Simulation summary

ωB97M-V//ωB97X-D3(BJ) predicts that the gas-phase ion-pair formation e⁻ + TiCl3(acac) → TiCl2(acac)⁺ + Cl⁻ + e⁻ (acac: acetylacetonato) (remark: not checked against measurements) has a thermochemical threshold Eth(0 K) of 6.34 eV.